DFT results

crystal  space group  case  method  remark  result
NiSi2 (nickel silicide)  Fm-3m, #225  vacancy-assisted zinc migration, on Si's site, paired with a vacancy of Si  optB86b-vdW on r2SCAN geometries  not checked against measurements; an upper bound; activation energies built on it missed their lab check  migration barrier in all three dimensions 1.22 eV; highest saddle-point energy for solute jumps, relative to the most stable solute–vacancy pair 0.85 eV
cubic In2O3  -  missing indium atom adjacent to a nitrogen-on-oxygen substitution, on the In site with 6 O neighbours at a mean 2.19 Å, net spin 1 μB at charge +1 and 2 μB at charge 0, in a metastable form at charge +1  HSE06  one charge is never the lowest (negative U); from an extrapolated curve; such barriers missed their lab check, and real ones can be far lower  non-radiative electron-capture barrier by Marcus theory, starting from charge state +1 0.08 eV
bare Co(0001)  -  surface Co atom (bonded to 9 Co, and to C and W of the adsorbate; 0.1 Å above the adsorbate-free surface's top heavy atom; one of 2 alike) beside intact adsorbed W(CO)6, coverage 1.19 per nm²  RPBE ΔSCF on r2SCAN+rVV10 geometries  its lab check passed, but had no case like this; at best metastable, as a reacted form is lower; about the mean of a spin-split line  Co 2p3/2 core-level shift with respect to the substrate line 0.11 eV
ZrSiO4 glass  -  reaction Si-O + NH3 → Si-NH2 + H-O of one molecule with one Si-O bond, at one 1.67 Å bond picked for a low transition state, with the attacked Si bonded to 4 O, and the leaving O to 1 Si and 2 Zr at angles of 98° and 105° to the bond  r2SCAN+rVV10  this method missed its lab check on reaction energies; a learned potential made the glass; other bonds change too; the search is unsure in glasses with a metal  product-state energy with the free molecule plus empty glass as the zero of energy (negative = more stable) -0.85 eV
hydroxylated α-Al2O3(0001) (15.3 bridging OH nm⁻²)  -  reaction O-H* + Sn(OMe)4 → O-Sn(OMe)3* + MeOH (first ligand exchange), 1.37 nm² cell  r2SCAN+rVV10  -  ΔZPE (adsorbed reactants → transition state) -0.11 eV; zero-point vibrational energy (ZPVE) correction to the transition state energy with respect to the isolated reactants -0.11 eV; ZPE(adsorbed pre-reaction complex) − ZPE(separated reactants) 0.00 eV; zero-point energy correction to the reaction energy (separated reactants to separated products) -0.02 eV
isolated Rh adatom at the B-type step (triangular microfacet) on Ru(0001)  -  -  transition-state theory on r2SCAN+rVV10 with PBEsol's prefactor  this method missed its lab check on barriers; the program warned about an electronic state; the slab's magnetism may be an artefact  intralayer hop rate per path on the terrace, 25 °C 29000 s⁻¹
ligand redistribution TiI4(g) + In(CH3)3(g) → Ti(CH3)I3(g) + In(CH3)2I(g)  -  -  ωB97X-D3(BJ)  -  change in entropy from reactants to products at 298 K and 1 bar 11.6 J/(mol K); change in zero-point energy on reaction 0.4 kJ/mol
Al–P bond oxidation in AlCl2(H2O)-PH2 (AlP cluster model) by aqueous H2O2  -  3 further explicit waters, etchant at 1 mol/L, multistep oxidation  LC-ωPBE-D3(BJ)/SMD//B3LYP-D4  this method missed its lab check; includes the metal's uptake of water; the metal may hold too few waters  G_rel of the reactant complex (RC) at 25 °C, with the infinitely separated reactants set to zero 0.3 kJ/mol; first-TS Gibbs energy measured from the separated reactants, 3 H transfers, 25 °C 24.3 kJ/mol; Gibbs energy of the first intermediate relative to the separated reactants, with the bond whole and no new group other than water on the metal, 25 °C -63.6 kJ/mol; Gibbs energy of the Al–O bond-forming transition state (TS2) at 25 °C measured from the reactants at infinite separation -37.5 kJ/mol; relative Gibbs energy ΔG of INT2 (bond uncleaved, incoming non-water group bound to the metal, 25 °C, separated reactants as zero) -51.9 kJ/mol; free energy of the third transition state (2 hydrogen transfers) relative to the isolated reactants at 25 °C -29.6 kJ/mol
A-La2O3  -  missing oxygen atom adjacent to a fluorine-on-oxygen substitution, in its lowest form at each charge  DD-r2SCAN  the spin is unsure; the supercell may bias an open shell's anisotropy; not checked against measurements  minimum eigenvalue of the elastic dipole tensor P(q = -2), electron chemical potential at the VBM (positive for a defect that expands the host) 3.7 eV; elastic dipole P_mid (intermediate eigenvalue, positive for outward expansion of the crystal), charge -2, EF = VBM 10.9 eV; largest eigenvalue of the defect force-dipole tensor at charge -2, with the Fermi level at the valence band edge (positive when the defect expands the lattice) 13.0 eV
NbN (niobium nitride)  P-6m2, #187  lithium-on-niobium substitution, rich limits set by the pure elements or spontaneous vacancies, ignoring other compounds  optB86b-vdW on r2SCAN geometries  not checked against measurements  Li impurity formation energy in the Nb-rich limit, referenced to bulk Li 2.27 eV; Li impurity formation energy in the N-rich limit, referenced to bulk Li -0.40 eV
reaction Al(CH3CH(CH2)CH3)2(acac)* → Al(CH3CH(CH2)CH3)(acac)* + CH3CH(CH2)CH3* on Al/Cu-terminated η2-CuAl(001) (axes b < c < a)  -  acac: acetylacetonate  harmonic transition-state theory on RPBE//rev-vdW-DF2  -  log10 of the rate constant of the forward reaction in s⁻¹ at 200 °C 7.0; log10 of the rate constant of the forward reaction in s⁻¹ at 300 °C 8.0; log10 of the rate constant of the forward reaction in s⁻¹ at 400 °C 8.7; log10(k_rev/s⁻¹) at 300 °C, per site at unit coverages 1.2; log10 of the reactive sticking coefficient at 300 °C -11.7
isolated Mo atom adsorbed on Cu(100) covered by two pseudomorphic Zn overlayers  -  -  r2SCAN+rVV10  a lower site may have been missed; functionals disagree on its spin; the added element's arrangement is assumed  shortest adatom–Zn bond length at the saddle point of the hop with the lowest activation energy 2.50 Å; height above the topmost atom of the clean surface at the saddle point of the lowest-barrier hop 1.41 Å; net Bader charge at the saddle point of the lowest-energy hopping path 0.35 e; magnitude of the adatom's Hirshfeld spin moment at the transition state of the lowest-barrier hop 3.60 Bohr magnetons